DFT results

When Mg4S2SeTe (Imma, no. 74) (Imma ordering, 62% unlike pairs) is calculated with PET-OMat-S (machine-learned potential), the bulk modulus is 60 GPa. When Si2TaTi (Pmm2, no. 25) is calculated with PET-OMat-S (machine-learned potential), the bulk modulus is 123 GPa. We ran PET-OMAD-S (machine-learned potential) on InGaAlN3 (Cm) and found that its bulk modulus is 165 GPa. When Ga3SbPAs (P3m1) is calculated with DFT-PBE, the bulk modulus is 57 GPa.